* bixbyite In2O3 (Ia-3), Fe on In's site next to a vacancy of In, in the lowest form on its migration path: DFT-PBEsol (remark: a rival form or path lies close; the supercell may bias an open shell's anisotropy; not checked against measurements) P_min (q = -3, EF at VBM), lowest principal value of the elastic dipole tensor Pij (P > 0 for expansion) -1.1 eV, middle eigenvalue of the elastic dipole tensor, charge state -3, EF at the valence band maximum (positive for lattice expansion) -0.6 eV, largest principal elastic dipole component, q = -3, Fermi level referenced to and set at the VBM (positive sign for lattice dilation) 4.1 eV
* one Cr atom on free-standing monolayer 1T-HfS2 with two S vacancies, one in each face and as close as they can be: r²SCAN+rVV10 (remark: not checked against measurements) penetration barrier through the sheet from the landing site 1.69 eV
* amorphous In-Ga-Zn oxide (In:Ga:Zn = 5:1:3), O atom (of a hydroxyl; neighbours Zn at 2.02 Å (which has 4 O), In at 2.30 Å (5 O), In at 2.55 Å (6 O); H at 0.975 Å; 0.97 Å from the defect) at interstitial H (charge -1; as a hydroxyl; nearest metals Zn at 2.6 Å, In at 2.6 Å, Zn at 3.0 Å, In at 3.0 Å and In at 3.2 Å): LAK on r²SCAN geometries (remark: such values missed their lab check; a learned potential made the glass; it may ionize in a larger cell; metals trap two of the electrons, and in HSE06 such forms are almost never as stable as charge +1; includes a lasting rearrangement of the glass) ¹⁷O quadrupolar coupling constant C_Q -6.12 MHz, EFG asymmetry parameter η 0.32
* 5-layer stack of WSe2 in AbA BcB CbC BaB AbA stacking, site order: bottom to top, uppercase = anion: optB86b-vdW (remark: not checked against measurements) avg. ESP at layer 2 atoms minus avg. ESP at layer 1 atoms (bottom-up numbering) -40.3 mV, avg. ESP at layer 3 atoms minus avg. ESP at layer 2 atoms (bottom-up numbering) -1.6 mV, avg. ESP at layer 4 atoms minus avg. ESP at layer 3 atoms (bottom-up numbering) -49.2 mV, avg. ESP at layer 5 atoms minus avg. ESP at layer 4 atoms (bottom-up numbering) -9.8 mV
* α-cristobalite SiO2(101) with 4.9 Q3 silanols (single Si-OH) per nm², reaction O-TaCl4* + GeH4 → O-TaHCl3* + GeH3Cl (ligand swap with a co-reactant; following O-H* + TaCl5 → O-TaCl4* + HCl; the grafted Ta is bonded to one O and one OH of the surface), slab model with a 1.63 nm² lateral cell: HSE06-D3(BJ)//r²SCAN+rVV10 (remark: not checked against measurements) energy barrier measured from the adsorbed state 1.03 eV, ETS relative to separated reactants 0.66 eV, reverse activation barrier measured from the adsorbed final state 0.37 eV, overall kinetic barrier for reaction and desorption (largest cumulative climb between any state and a later one) 1.12 eV
* V-doped polar orthorhombic (Pca2_1) HfO2 with V on 12.5% of the cation sites and compensating vacancies on 3.12% of the cation sites, zero external stress, one Hf27V4O64 SQS supercell, one domain, index 1 for the long axis and 3 for the polar axis, pointing along P relative to fluorite: DFT-r2SCAN (remark: not checked against measurements) piezoelectric stress coefficient e33 -1.66 C/m², piezoelectric stress coefficient e31 -2.55 C/m², piezoelectric stress coefficient e32 -1.40 C/m², piezoelectric stress coefficient e15 -0.51 C/m², piezoelectric stress coefficient e24 0.64 C/m²
* surface dissociation step SiFN(CH3)2* + * → SiN(CH3)2* + F* on Co/Si-terminated CoSi(100): optB88-vdW//rev-vdW-DF2 (remark: the same calculation in rev-vdW-DF2 missed its lab check) activation energy (Ea) relative to the adsorbed reactant state 0.71 eV
* B3 AlAs, Mg_{i} defect: DFT-HSE06 (remark: a lower state may be missing; the guest may have taken a host atom's site; this method missed its lab check) E(+2/0) - E_VBM 1.72 eV, E_CBM - E(+2/0) 0.37 eV
* antipolar orthorhombic (Pbca) HfO2 with Ce on 12.5% of the cation sites, with the dopants filling adjacent cation planes in turn, normal to the polar phase's c axis, fully relaxed Hf28Ce4O64 supercell: r²SCAN+rVV10 Bader charge of Ce (average) 2.41 e, Bader charge of Hf (average) 2.73 e, Bader charge of O (average) -1.34 e
* amorphous InGaZnO4 (cooled at 3 K/ps), O atom (bonded to 1 In, 1 Ga and 2 Zn; 2.85 Å from the defect) at an O vacancy (charge +2; the missing O was bonded to 3 Ga; nearest metals Ga at 1.7 Å, Ga at 2.1 Å, Ga at 2.7 Å, Ga at 2.7 Å and In at 3.3 Å): HSE06 on r²SCAN geometries (remark: such values missed their lab check; a learned potential made the glass; includes a lasting rearrangement of the glass) ¹⁷O quadrupolar coupling constant C_Q -2.65 MHz
* bare anatase TiO2(101), ordered monolayer of the thiol C4H10S (R-SH → RS* + H*, R = butyl, H* on a surface anion), 5.17 molecules per nm², 2 per cell: rev-vdW-DF2 (remark: this kind of calculation missed its lab check; protons moved, so the layer isn't quite the equation's product) coating thickness t (highest atom of the surface before coating to highest atom of the monolayer, H ignored) 6.4 Å
* (010) facet of YF3, reaction Y(acac)* + F* + Sn(acac)2(g) → Y(acac)2* + SnF(acac)(g) at a top Y atom (originally bonded to 8 F), periodic surface cell, 1.66 nm² in area: RPBE//r²SCAN+rVV10 (remark: not checked against measurements; a state may be metastable) reaction energy for uptake of the ligand 0.65 eV
* reactant complex of the gas-phase oxidative addition Ru(acac)2(CO) + NH3 → RuH(acac)2(NH2)(CO), singlet; acac: acetylacetonate: ωB97X-D3(BJ) S_rel (298 K, 1 bar, separated reactants as zero) -137.7 J/(mol K), Hirshfeld fragment charge (first reactant) -0.25 e
* Σ21 (111) twist grain boundary in diamond-cubic Ge: DFT-r2SCAN smallest Ge-Ge interatomic spacing 2.38 Å
* the gas-phase reaction TeH(NHMe) → Te + MeNH2: transition-state theory on PBE0-D3(BJ) (remark: not checked against measurements; the products need a change of spin) lg(k∞/s⁻¹) at T = 200 °C -2.6, lg(k∞/s⁻¹) at T = 300 °C 0.1, lg(k∞/s⁻¹) at T = 400 °C 2.1
* an O vacancy in amorphous In-Ga-Zn oxide (In:Ga:Zn = 2:3:1), 174-atom sample no. 3, Fermi level at the conduction band minimum, against ½O2: HSE06 (relaxed in HSE06) (remark: a learned potential made the glass; not checked against measurements) combined formation (lowest) and long-range migration energy, E_f + Eb, in the +2 charge state 3.82 eV
* clean RuAl(110) surface, surface Ru atom (bonded to 6 Al and 4 Ru, and to N and O of the adsorbate; level with the adsorbate-free surface's top heavy atom) beside reacted NO (split into N (on Al and Ru) and O (on Al and Ru)), adsorbed at an areal density of 1.00/nm²: r²SCAN ΔSCF on r²SCAN+rVV10 geometries (remark: its lab check passed, but had no case like this; its calibration, in a metal, may not carry over; other products may be lower) Ru 3d5/2 core-level binding energy relative to EF (calibrated against one experimental peak) 279.38 eV
* gas-phase reaction BH2(OtBu) → BH2 + OtBu: CCSD(T)//PBE0-D3(BJ) (remark: not checked against measurements) bond dissociation enthalpy at 298 K 589.1 kJ/mol
* Si0.5Ge0.5(100)-(2×1), with one H on each dimer atom, C atom (bonded to 2 N, and to Si of the surface) of intact adsorbed 1,3-dimethylimidazol-2-ylidene, coverage 0.82 per nm²: PBEsol ΔSCF on r²SCAN+rVV10 geometries (remark: not checked against measurements; one random arrangement of the alloy; at best metastable, as a reacted form is lower; a bond of the surface opens; less sure, as electrons probably drifted into a level that the hole pulls down) core-level C 1s binding-energy shift (relative to C bonded to 2 N in gaseous IMe) 1.54 eV
* amorphous In-Ga-Zn oxide (In:Ga:Zn = 3:1:2), H atom (neighbours Zn at 1.92 Å (which has 5 O), In at 1.97 Å (4 O); nearest O at 2.37 and 2.57 Å) with the most spin in its sphere at interstitial H (charge 0; as H on metal; nearest metals Zn at 1.9 Å, In at 2.0 Å, Ga at 2.6 Å, In at 2.9 Å and Zn at 3.0 Å): HSE06 on r²SCAN geometries (remark: a learned potential made the glass; the structure isn't a minimum in HSE06; this form is never the stable one in HSE06) isotropic ¹H HFCC 829 MHz, ¹H hyperfine interaction along the principal axis of weakest coupling 826 MHz, principal ¹H hyperfine coupling constant of intermediate magnitude 828 MHz, principal value of A(¹H) with the largest magnitude 834 MHz
* bare TiN(100), C atom (in C4F6; bonded to 2 F and 2 C; one of 2 alike) of reacted octafluorocyclobutane (split into C4F6 (on Ti) and 2 × F (on Ti)), coverage 0.86 per nm²: r²SCAN+rVV10 (remark: other products may be lower) shortest C–F bond length 1.35 Å, largest bond length d(C–F) 1.38 Å, smallest bond length d(C–C) 1.49 Å, C-C bond length (max) 1.56 Å, vertical position with respect to the top non-H surface atom prior to adsorption 3.5 Å
* formation of the RhI2⁺/O⁻ ion pair (cation rearranged) in electron collisions with free RhOI2 molecules: r²SCAN-D4//ωB97X-D3(BJ) (remark: not checked against measurements) 0 K thermochemical limit for the reaction 11.75 eV
* gas-phase reaction of AlCl3 with HN(CH3)2 to form Al(N(CH3)2)Cl2 by proton transfer and HCl elimination: collision-limit rate theory on PW6B95-D3(BJ)//ωB97X-D3(BJ) (remark: the same calculation in ωB97M-V missed its lab check on rates; no saddle was found, and the real rate may be far lower; the pair may be trapped as a complex) log10 k∞ at 100 °C (upper limit, k∞ in cm³ molecule⁻¹ s⁻¹) -17.7, log10 k∞ at 200 °C (upper limit, k∞ in cm³ molecule⁻¹ s⁻¹) -16.1, log10 k∞ at 300 °C (upper limit, k∞ in cm³ molecule⁻¹ s⁻¹) -15.0, log10 k∞ at 400 °C (upper limit, k∞ in cm³ molecule⁻¹ s⁻¹) -14.3
* gaseous SeOBr, name: bromooxoselenium: ωB97M-V//ωB97X-D3(BJ) (remark: not checked against measurements; a ground state's spin is unsure) adiabatic electron affinity Eea 2.26 eV
* reaction Ru(EtCp)(dmpd)* + O* → Ru(cyclo[C(CHCH3)CHCHCHCH])(dmpd)* + OH* on Ru(10-11), dmpd: 2,4-dimethylpentadienyl: optB88-vdW//rev-vdW-DF2 (remark: the same calculation in rev-vdW-DF2 missed its lab check) transition-state energy relative to the separately adsorbed reactants 1.54 eV
* zinc-blende GaP (F-43m), V_{Ga} defect, ground-state structure at each charge state q: DFT-HSE06 (remark: it may have changed its form; not checked against measurements) E_f(ε) − E_f(0) for charge state q = -1 with EF at the VBM, biaxial strain ε = -2% in the (001) plane, most favorable orientation -362 meV
* a-Si3N4 with 4.3 NH2/nm² and 4.3 NH/nm², reaction N-H* + Mo(MeCp)(CO)2(NO) → N-Mo(CO)2(NO)* + MeCpH (Mo(MeCp)(CO)2(NO) = dicarbonyl(methylcyclopentadienyl)(nitrosyl)molybdenum), 1.16 nm² of surface per supercell: HSE06-D3(BJ)//r²SCAN+rVV10 (remark: r2SCAN+rVV10 missed its lab check on barriers; its edge-sharing tetrahedra may be unusually reactive; one patch of a glass that a learned potential made; the slab has a lower form) reaction barrier from the adsorbed state 1.48 eV, ETS relative to the separated reactants 0.48 eV
* a-Al2O3 with an OH site density of 7.2 sites/nm², reaction O-H* + MoCl5 → O-MoCl4* + HCl at a full inhibitor layer of 1,2,4-triazole (bound by triazole + OH* → C2H2N3* + H2O; 2.7 per nm²), less one molecule per cell,, 1.11 nm² of surface per supercell: optB88-vdW//r²SCAN+rVV10 (remark: not checked against measurements; one patch of a glass that a learned potential made; the slab has a lower form) ETS relative to the separated reactants -1.31 eV, reaction barrier from the adsorbed state 0.53 eV, transition-state energy difference between the inhibited and uninhibited surfaces (inhibited − uninhibited, each at its best site) -0.08 eV, ΔE_rxn (separated reactants → adsorbed products) -2.22 eV, reaction energy from the separated reactants to the separated products -1.67 eV
* Si-I, Ti_{Si} defect, charge -1, spin 1/2, about D2d symmetry, nucleus: Si with 4 Si at 2.34 to 2.36 Å, 3.87 Å from the atom with the most spin, mean of 4 alike: DFT-HSE06 (remark: sensitive to the k-mesh; the isotropic part lacks core polarization) eigenvalue of A(²⁹Si) closest to zero -0.71 MHz, median-magnitude eigenvalue of A(²⁹Si) -0.96 MHz, largest-magnitude principal component of A(²⁹Si) -1.29 MHz
* amorphous phase of In-Ga-Zn-O with 1:3:6 cation stoichiometry, Zn atom (bonded to 3 O; to 4 O without the defect; 2.89 Å from the defect) at interstitial H (charge +1; as a hydroxyl; nearest metals Zn at 2.4 Å, Zn at 2.5 Å, Zn at 2.6 Å, Zn at 2.8 Å and Zn at 2.9 Å): LAK on r²SCAN geometries (remark: such values missed their lab check; a learned potential made the glass; includes a lasting rearrangement of the glass) zinc-67 quadrupolar coupling C_Q 55.4 MHz
* substitutional nitrogen impurity (N_O) in an amorphous oxide of In and Zn in the atomic ratio 2:1, at an O site originally bonded to Zn at 1.87 Å, In at 2.04 Å, Zn at 2.05 Å, Fermi level at the conduction band minimum, against ½N2 and ½O2: HISS (remark: a learned potential made the glass; not checked against measurements, and a related check on crystals missed; one site in one model) formation energy at charge +1 5.30 eV, formation energy at charge -1 4.25 eV
* CuInP2S6-type monolayer CuInP2S6, +2% equibiaxial strain, uniform 180° polarization switching, no cell relaxation: DFT-r2SCAN (remark: not checked against measurements) switching barrier 310.70 meV per 10-atom cell